{"compound": "Ti₂RuAl₅", "space_group": "No. 65", "method": "PET-MAD-S 1.6 (machine-learned potential)", "Hill-averaged shear modulus G_H [GPa]": 74.32, "E_VRH [GPa]": 185.0, "Poisson's ratio (Voigt–Reuss–Hill average)": 0.244, "longitudinal wave velocity of the polycrystalline aggregate [km s⁻¹]": 6.921, "v_t (polycrystal) [km s⁻¹]": 4.025, "elastic Debye temperature θ_D [K]": 539.0}
{"compound": "Hg5S4Te", "space_group": "R3m", "method": "Stillinger-Weber (force field)", "Hill-averaged shear modulus G_H [GPa]": 20.13, "E_VRH [GPa]": 54.47, "second-order elastic constant C11 [GPa]": 88.18, "second-order elastic constant C12 [GPa]": 49.45, "second-order elastic constant C13 [GPa]": 46.17, "second-order elastic constant C33 [GPa]": 96.61}
{"compound": "La₂AgPt₅Al₄", "space_group": "No. 65", "method": "PET-OMat-S (machine-learned potential)", "Hill-averaged shear modulus G_H [GPa]": 59.63, "E_VRH [GPa]": 154.8, "ω_max(Γ) of the simulation cell [cm⁻¹]": 368.9, "alloy formation enthalpy from the P6/mmm parent compounds LaAg₃Al₂ and LaPt₃Al₂ [meV per atom]": 0.537, "Poisson's ratio (Voigt–Reuss–Hill average)": 0.298, "longitudinal wave velocity of the polycrystalline aggregate [km s⁻¹]": 4.378}
{"compound": "Sr₂PtTeO₆", "space_group": "No. 12", "method": "DFT-PBEsol", "Hill-averaged shear modulus G_H [GPa]": 45.55, "E_VRH [GPa]": 121.7, "Poisson's ratio (Voigt–Reuss–Hill average)": 0.335, "longitudinal wave velocity of the polycrystalline aggregate [km s⁻¹]": 5.065, "v_t (polycrystal) [km s⁻¹]": 2.522}
{"compound": "half-Heusler HfPtGe", "space_group": "No. 216", "method": "PET-MAD-S 1.6 (machine-learned potential)", "Hill-averaged shear modulus G_H [GPa]": 54.25, "E_VRH [GPa]": 145.7, "second-order elastic constant C11 [GPa]": 201.9, "second-order elastic constant C12 [GPa]": 130.3, "second-order elastic constant C44 [GPa]": 71.65, "Poisson's ratio (Voigt–Reuss–Hill average)": 0.343}
{"compound": "IrTeI", "space_group": "No. 156", "method": "rev-vdW-DF2", "Hill-averaged shear modulus G_H [GPa]": 20.36, "E_VRH [GPa]": 51.12, "second-order elastic constant C11 [GPa]": 121.8, "second-order elastic constant C12 [GPa]": 39.36, "second-order elastic constant C13 [GPa]": 22.50}
{"compound": "SrMgGa₂", "space_group": "No. 160", "method": "SevenNet-l3i5 (machine-learned potential)", "Hill-averaged shear modulus G_H [GPa]": 12.66, "E_VRH [GPa]": 32.63, "second-order elastic constant C11 [GPa]": 54.13, "second-order elastic constant C12 [GPa]": 31.69, "second-order elastic constant C13 [GPa]": 15.21, "second-order elastic constant C33 [GPa]": 25.48}
{"compound": "YCuOTe", "space_group": "No. 129", "method": "PET-OMAD-S (machine-learned potential)", "Hill-averaged shear modulus G_H [GPa]": 32.13, "E_VRH [GPa]": 84.62, "second-order elastic constant C11 [GPa]": 164.9, "second-order elastic constant C12 [GPa]": 53.71, "second-order elastic constant C13 [GPa]": 47.36, "second-order elastic constant C33 [GPa]": 94.08}
{"compound": "MnInCd", "space_group": "No. 47", "method": "PET-OMat-S (machine-learned potential)", "Hill-averaged shear modulus G_H [GPa]": 45.20, "E_VRH [GPa]": 117.7, "ω_max(Γ) of the simulation cell [cm⁻¹]": 254.7, "Poisson's ratio (Voigt–Reuss–Hill average)": 0.302, "longitudinal wave velocity of the polycrystalline aggregate [km s⁻¹]": 4.519, "v_t (polycrystal) [km s⁻¹]": 2.407}
{"compound": "TiMo₂RuN₄", "space_group": "No. 164", "method": "SevenNet-0 (machine-learned potential)", "remark": "doubtful: the cell is unstable against strain in DFT", "Hill-averaged shear modulus G_H [GPa]": 78.46, "E_VRH [GPa]": 219.4, "second-order elastic constant C11 [GPa]": 488.1, "second-order elastic constant C12 [GPa]": 294.5, "second-order elastic constant C13 [GPa]": 247.9, "second-order elastic constant C33 [GPa]": 710.7}
{"compound": "Ti₂VB₆", "space_group": "No. 191", "method": "MACE-MPA-0 (machine-learned potential)", "Hill-averaged shear modulus G_H [GPa]": 264.3, "E_VRH [GPa]": 614.0, "second-order elastic constant C11 [GPa]": 707.2, "second-order elastic constant C12 [GPa]": 119.6, "second-order elastic constant C13 [GPa]": 158.0, "second-order elastic constant C33 [GPa]": 469.4}
{"compound": "LaTaN₂O", "space_group": "No. 46", "method": "MACE-MPA-0 (machine-learned potential)", "remark": "doubtful: the cell is unstable against strain in DFT", "Hill-averaged shear modulus G_H [GPa]": 100.3, "E_VRH [GPa]": 255.9, "Poisson's ratio (Voigt–Reuss–Hill average)": 0.276, "longitudinal wave velocity of the polycrystalline aggregate [km s⁻¹]": 6.006, "v_t (polycrystal) [km s⁻¹]": 3.340, "elastic Debye temperature θ_D [K]": 465.7}
{"compound": "Ta₂PtAl₃", "space_group": "No. 166", "method": "EAM (force field)", "remark": "doubtful: it relaxed to a cell whose proportions differ from the given one's by over 8%", "Hill-averaged shear modulus G_H [GPa]": 32.46, "E_VRH [GPa]": 90.03, "second-order elastic constant C11 [GPa]": 174.1, "second-order elastic constant C12 [GPa]": 115.3, "second-order elastic constant C13 [GPa]": 108.1, "second-order elastic constant C33 [GPa]": 182.6}
{"compound": "SiO₂", "space_group": "No. 40", "method": "DFT-PBEsol", "Hill-averaged shear modulus G_H [GPa]": 30.91, "E_VRH [GPa]": 64.08, "Poisson's ratio (Voigt–Reuss–Hill average)": 0.037, "longitudinal wave velocity of the polycrystalline aggregate [km s⁻¹]": 5.476, "v_t (polycrystal) [km s⁻¹]": 3.798, "expt.": "SiO2 (amorphous): Young's modulus 70 GPa (bulk), transverse speed of sound 3700 m/s; SiO2 (amorphous, glass): shear modulus 31 GPa; SiO2 (amorphous, vitreous): Poisson's ratio 0.17 (298 K); SiO2 (quartz, P3121): longitudinal speed of sound 5900 m/s"}
{"compound": "TiSi4C5", "space_group": "Imm2", "method": "PET-OMAD-S (machine-learned potential)", "Hill-averaged shear modulus G_H [GPa]": 108.5, "E_VRH [GPa]": 275.5, "Poisson's ratio (Voigt–Reuss–Hill average)": 0.269, "longitudinal wave velocity of the polycrystalline aggregate [km s⁻¹]": 10.11, "v_t (polycrystal) [km s⁻¹]": 5.681, "elastic Debye temperature θ_D [K]": 849.4}
{"compound": "Mg₄As₂O", "space_group": "No. 139", "method": "DFT (LDA)", "Hill-averaged shear modulus G_H [GPa]": 51.97, "E_VRH [GPa]": 129.4, "second-order elastic constant C11 [GPa]": 166.0, "second-order elastic constant C12 [GPa]": 29.05, "second-order elastic constant C13 [GPa]": 55.31}
{"compound": "Cd₄ZnSeTe₄", "space_group": "No. 119", "method": "PET-MAD-S 1.6 (machine-learned potential)", "Hill-averaged shear modulus G_H [GPa]": 15.22, "E_VRH [GPa]": 40.64, "second-order elastic constant C11 [GPa]": 65.13, "second-order elastic constant C12 [GPa]": 22.43, "second-order elastic constant C13 [GPa]": 35.06, "second-order elastic constant C33 [GPa]": 54.94}
{"compound": "ErSc₃In₂N₆", "space_group": "No. 156", "method": "PET-OMat-S (machine-learned potential)", "Hill-averaged shear modulus G_H [GPa]": 114.8, "E_VRH [GPa]": 283.5, "second-order elastic constant C11 [GPa]": 349.9, "second-order elastic constant C12 [GPa]": 101.8, "second-order elastic constant C13 [GPa]": 87.05, "second-order elastic constant C33 [GPa]": 351.7}
{"compound": "Hg₂ZnSeTe₂", "space_group": "No. 119", "method": "PBEsol+D3", "Hill-averaged shear modulus G_H [GPa]": 14.95, "E_VRH [GPa]": 40.92, "second-order elastic constant C11 [GPa]": 77.38, "second-order elastic constant C12 [GPa]": 33.00, "second-order elastic constant C13 [GPa]": 45.75, "second-order elastic constant C33 [GPa]": 63.48}
{"compound": "ZrTi₂InB", "space_group": "No. 123", "method": "PET-OMat-S (machine-learned potential)", "Hill-averaged shear modulus G_H [GPa]": 81.32, "E_VRH [GPa]": 198.2, "second-order elastic constant C11 [GPa]": 246.3, "second-order elastic constant C12 [GPa]": 62.76, "second-order elastic constant C13 [GPa]": 44.87, "second-order elastic constant C33 [GPa]": 257.9}
{"compound": "Ca₂IrCuC", "space_group": "No. 123", "method": "PET-OMat-S (machine-learned potential)", "Hill-averaged shear modulus G_H [GPa]": 39.65, "E_VRH [GPa]": 101.3, "second-order elastic constant C11 [GPa]": 125.7, "second-order elastic constant C12 [GPa]": 12.76, "second-order elastic constant C13 [GPa]": 26.85, "second-order elastic constant C33 [GPa]": 398.2}
{"compound": "Zn₄SeTe₃", "space_group": "No. 25", "method": "PET-MAD-S 1.6+D3(BJ) (machine-learned potential)", "Hill-averaged shear modulus G_H [GPa]": 25.53, "E_VRH [GPa]": 65.82, "Poisson's ratio (Voigt–Reuss–Hill average)": 0.289, "longitudinal wave velocity of the polycrystalline aggregate [km s⁻¹]": 3.895, "v_t (polycrystal) [km s⁻¹]": 2.122, "elastic Debye temperature θ_D [K]": 236.4}
{"compound": "MgMn₃SeSTe₂", "space_group": "No. 6", "method": "DFT-PBEsol", "remark": "not the ground state", "Hill-averaged shear modulus G_H [GPa]": 11.18, "E_VRH [GPa]": 30.61, "largest local magnetic moment (spin contribution) [μB]": 4.296, "Poisson's ratio (Voigt–Reuss–Hill average)": 0.368, "longitudinal wave velocity of the polycrystalline aggregate [km s⁻¹]": 3.535, "v_t (polycrystal) [km s⁻¹]": 1.613}
{"compound": "Hf₃VN₄", "space_group": "No. 187", "method": "MACE-MPA-0 (machine-learned potential)", "Hill-averaged shear modulus G_H [GPa]": 133.9, "E_VRH [GPa]": 338.7, "second-order elastic constant C11 [GPa]": 433.9, "second-order elastic constant C12 [GPa]": 142.3, "second-order elastic constant C13 [GPa]": 130.4, "second-order elastic constant C33 [GPa]": 487.1}